Computed values

According to HSE06, the (11-20) rhombohedral ordered In₀.₆Ga₀.₄P₀.₄As₀.₆ surface in R3m, No. 160 (t_film = 8.2 Å) has a computed Eg^dir of 1.833 eV.

In the lab, CoSi (P213) shows a work function of 4.87 eV (polycrystal). According to rSCAN, the (001) B20 CoSi surface (t_film = 8.8 Å) has an electron work function of 4.6 eV.

According to PET-MAD-S 1.6+D3(BJ) (machine-learned potential), hexagonal ordered In₀.₅Ga₀.₅S in P6₃mc, No. 186 (remark: without LO-TO splitting) has an ω_max(Γ) of 329 cm-1.

According to PBE, a thallium-on-tin substitution (Tl_Sn) in tetragonal Pb₃SnS₄ in P4/mmm, No. 123 (substituted fraction x = 1/4) has a computed E_LUMO − E_HOMO of 0.000 eV.

According to PBEsol, Ru substituting for Fe (next to 4 Co and 8 Ni) in Fe2Co3Ni3 in P4mm (12.5% Ru) has an average DOS within approximately ±0.4 eV of the Fermi level of 1.003 states/eV per atom, a DOS spin polarization near EF of -35.35 %, a total magnetization of the cell of 45.2 μ_B and a maximum atom-resolved spin moment of 2.768 μ_B.

At the PBE level, a neutral germanium vacancy (V_Ge) in tetragonal GeSi₂ in I-4m2, No. 119 (30-atom simulation cell, Si-rich chemical potentials) (remark: doubtful: it includes the strain energy of another functional's geometry) shows a formation energy of 3.2 eV.

According to PBE+D3(BJ), a bromine-on-sulfur substitution (Br_S) (next to 3 V) in hexagonal MoVS₄ in P-6m2, No. 187 (substituted fraction x = 1/16) has an average DOS within approximately ±0.4 eV of the Fermi level of 0.309 states/eV per atom, a total magnetization of the cell of 0.002 μ_B and a maximum atom-resolved spin moment of 0.001 μ_B.

According to BLYP, a fluorine-on-oxygen substitution (F_O) (6-fold site) in tetragonal Sr₂HfRuO₆ in I4/m, No. 87 (4.17% F substitution) has an average DOS within approximately ±0.4 eV of the Fermi level of 0.310 states/eV per atom, a DOS spin polarization near EF of -67.27 %, a total magnetization of the cell of 7 μ_B and a maximum atom-resolved spin moment of 1.243 μ_B.